Simulation summary

compound; symmetry; case; functional; remark; result
TaBiO4; #2; Pd_Ta (site 1 of 2), on 1 of 4 sublattice sites; DFT-r2SCAN; -; "net spin moment of the cell 1 μB; largest spin moment on one atom 0.250 μB"
PdIrHfSc(1 1 0) surface; #216; 11.5 Å slab; DFT-r2SCAN; -; density of states within about 0.2 eV of the Fermi level 0.555 states/eV per atom
ordered Ta3Te0.5S1.5; #38; -; r²SCAN+D3(BJ); doubtful; energy of mixing from Ta3Te2 and Ta3S2 in the I4/mmm structure -1.979 meV/atom
Pb2Ru; #136; -; optB88-vdW; -; density of states within about 0.4 eV of the Fermi level 0.571 states/eV per atom